crystal & case & method & remark & result \\
\hline
aqueous-phase hydrolysis of the In-As linkage by water in the In(OH)₂(H₂O)-AsH₂ cluster representing InAs & microsolvated by 2 additional waters, hydrolysis in pure water & r2SCAN-D4/SMD//B3LYP-D4 & this method missed its lab check; the change with temperature is unreliable; the metal has fewer neighbors than in many solids, so may react far more easily than its film; the metal may hold too few waters; ωB97M-V's barriers on metals are below measured ones & decadic logarithm of the Eyring–Polanyi rate per bond in s⁻¹ at 80 °C in neat water -1.1; decadic logarithm of the Eyring–Polanyi rate per bond in s⁻¹ at 160 °C in neat water 0.3 \\
the aqueous oxidation of the Si-Si bond of SiH(OH)2-SiH3 (a cluster model of silicon) by H2O2 with HF & 3 further explicit waters, etchant at 1 mol/L, its parts already together, multistep oxidation & ωB97M-V/C-PCM//B3LYP-D4 & this method missed its lab check; the change with temperature is unreliable & decadic logarithm of the Eyring–Polanyi rate per bond in s⁻¹ at 80 °C with the pre-formed etchant complex at 1 mol dm⁻³ -2.6 \\
H₃PO₄-promoted aqueous hydrolysis of the Si–H bond in a Si(SiH₃)₂F-H cluster representing silicon & associative pathway, 3 additional explicit waters, etchant concentration 1 mol/L & LC-ωPBE-D3(BJ)/SMD//B3LYP-D4 & this method missed its lab check; the change with temperature is unreliable & log10(k_Eyring/s⁻¹) per bond at 80 °C with 1 mol/L etchant -1.6; log10(k_Eyring/s⁻¹) per bond at 160 °C with 1 mol/L etchant -0.7 \\
the aqueous oxidation of the Si-Si bond of SiF3-SiH2CH3 (a cluster model of carbon-doped silicon) by HO2⁻ & 3 further explicit waters, etchant at 1 mol/L, multistep oxidation & PBE0-D3(BJ)/SMD//B3LYP-D4 & this method missed its lab check; the change with temperature is unreliable; another path, with a much lower barrier, may be taken instead & log10(k_Eyring/s⁻¹) per bond at 80 °C with 1 mol/L etchant 8.0 \\
breaking of the Mo-O bond in a cluster model of MoO₃, MoO₂(OH)-OMoO₂OH, on reaction with HF₂⁻ in the aqueous phase & no further explicit waters, etchant at 1 mol/L, a path on which the metal first binds the new group & r2SCAN-D4/SMD//B3LYP-D4 & this method missed its lab check; the change with temperature is unreliable; another path, with a much lower barrier, may be taken instead; the metal has fewer neighbors than in many solids, so may react far more easily than its film; the metal may hold too few waters; with so few waters the barrier may be far off; ωB97M-V's barriers on metals are below measured ones; forms with a further bridge, which can be much lower, were left out & log10(k_Eyring/s⁻¹) per bond at 80 °C with 1 mol/L etchant 11.0 \\
the aqueous cleavage of the Si-N bond of Si(NHSiH3)F2-NHSiH3 (a cluster model of silicon nitride) by H2PO4⁻ & 3 further explicit waters, etchant at 1 mol/L, associative path & ωB97M-V/C-PCM//B3LYP-D4 & this method missed its lab check; the change with temperature is unreliable; ωB97M-V's Si-N barriers are far below those from measured etch rates & log10(k_Eyring/s⁻¹) per bond at 80 °C with 1 mol/L etchant 6.3; log10(k_Eyring/s⁻¹) per bond at 160 °C with 1 mol/L etchant 5.7 \\
acetic acid-induced In–As scission in In(OH)₂(H₂O)-AsH₂ (a cluster mimicking InAs) in aqueous medium & 3 additional explicit H₂O, etchant at 1 mol L⁻¹, path starting with binding of the new group at the metal center & PBE0-D3(BJ)/SMD//B3LYP-D4 & this method missed its lab check; the change with temperature is unreliable; the metal has fewer neighbors than in many solids, so may react far more easily than its film; the metal may hold too few waters; ωB97M-V's barriers on metals are below measured ones & log10(k_Eyring/s⁻¹) per bond at 80 °C with 1 mol/L etchant -1.1 \\
aqueous-phase hydrolysis of the Ti-O linkage by water in the Ti(OH)₃-OTi(OH)₃ cluster representing TiO₂ & microsolvated by 4 additional waters, hydrolysis in pure water & PBE0-D3(BJ)/SMD//B3LYP-D4 & this method missed its lab check; the change with temperature is unreliable; the metal has fewer neighbors than in many solids, so may react far more easily than its film; the metal may hold too few waters; ωB97M-V's barriers on metals are below measured ones; forms with a further bridge, which can be much lower, were left out & decadic logarithm of the Eyring–Polanyi rate per bond in s⁻¹ at 80 °C in neat water 2.5; decadic logarithm of the Eyring–Polanyi rate per bond in s⁻¹ at 160 °C in neat water 2.2 \\
splitting of Si(CH₃)₃–OSiH₃ (a cluster mimicking low-k organosilica) at the Si–O bond by H₃PO₄ and H₃O⁺ acting together in water & 3 extra explicit H2O, [preassociated etchant] = 1 M, direct route, no adduct & ωB97M-V/SMD//B3LYP-D4 & this method missed its lab check & decadic logarithm of the Eyring–Polanyi rate per bond in s⁻¹ at 25 °C with the pre-formed etchant complex at 1 mol dm⁻³ -3.4 \\
aqueous cleavage of the Si-O bond of Si(OH)F2-OH by HO2⁻ (keeping its O-O bond) & associative pathway, 3 additional explicit waters, etchant concentration 1 mol/L & PBE0-D3(BJ)/SMD//B3LYP-D4 & this method missed its lab check; the change with temperature is unreliable & log10(k_Eyring/s⁻¹) per bond at 80 °C with 1 mol/L etchant -0.1 \\
the aqueous oxidation of the Ge-Ge bond of GeH2(OH)-GeH3 (a cluster model of germanium) by H2O2 with HCl & 3 further explicit waters, etchant at 1 mol/L, its parts already together, multistep oxidation & r2SCAN-D4/SMD//B3LYP-D4 & this method missed its lab check; the change with temperature is unreliable; ωB97M-V's barriers for Ge and SiGe are far above those from measured etch rates & decadic logarithm of the Eyring–Polanyi rate per bond in s⁻¹ at 80 °C with the pre-formed etchant complex at 1 mol dm⁻³ 1.5 \\
the aqueous oxidation of the Si-H bond of Si-H at a corner of a ten-atom cage cut from silicon and capped with H, as on a (111) face (a cluster model of silicon) by ClO⁻ & 3 further explicit waters, etchant at 1 mol/L, multistep oxidation & r2SCAN-D4/SMD//B3LYP-D4 & this method missed its lab check; the change with temperature is unreliable; only the oxidant's O transfer was searched, and its Cl transfer may be much faster & log10(k_Eyring/s⁻¹) per bond at 80 °C with 1 mol/L etchant 3.1 \\